H_i in copper (Cu) [Fm-3m] (ground-state configuration, H adjacent to 6 Cu) was studied in DFT (r2SCAN), where its shortest H-Cu interatomic distance equals 1.83 Å and its shortest distance from H to any Cu site of the undistorted host lattice equals 1.79 Å.